According to hybrid DFT (HSE06), hole carriers in Al₄CoPr [No. 51] has a peak τ-scaled power factor σS²/τ at 300 K of 1.7 ×10¹⁰ W/(m K² s), a peak τ-scaled power factor σS²/τ at 600 K of 5.1 ×10¹⁰ W/(m K² s) and a peak τ-scaled power factor σS²/τ at 900 K of 8.1 ×10¹⁰ W/(m K² s).
According to DFT (r2SCAN), F₃MoNa₃O₃ [No. 146] has a square of the largest thickness-shear coupling factor k of 2.9 %, a largest thin-film piezoelectric coefficient e31,f of 0.17 C/m2 and a largest energy harvesting figure of merit e31,f²/ε of 0.53 GPa.
According to hybrid DFT (HSE06), GaMnO₃ [No. 63] has a high-frequency dielectric constant ε∞ of 4.43, a refractive index (RI) of 2.11, a Δn of 0.303, a sub-gap reflectivity R of 0.127 and an electronic dipole polarizability of 6.69 Å³ per formula unit.
According to DFT (r2SCAN), CaCuGe₂O₆ [No. 14] (remark: without LO-TO splitting) has a maximum zone-center phonon frequency (no LO-TO splitting) of 859 cm-1.